cubic ZrC (zirconium carbide) (Fm-3m, No. 225), B interstitial, energetically preferred site, surrounded by 3 C and 1 Zr, B chemical potential from rhombohedral α-B | RPBE on rescaled r2SCAN geometries (remark: not checked against measurements) | solution energy (without zero-point energy) 2.39 eV
TaSi2 (P6222), Pd on Si's site | RPBE on r2SCAN geometries (remark: not checked against measurements) | solution energy (against bulk Pd and bulk Si) 0.57 eV